Computed values

r²SCAN+rVV10//rev-vdW-DF2 gives cyclo[C(CH(CH₂)(CH₃))CHCHC(CH₃)CHCH]* → cyclo[C(C(CH₂)(CH₃))CHCHC(CH₃)CHCH]* + H* on Ru(101̄5) (remark: not checked against measurements) a ΔE_rxn (species adsorbed separately) of -0.75 eV.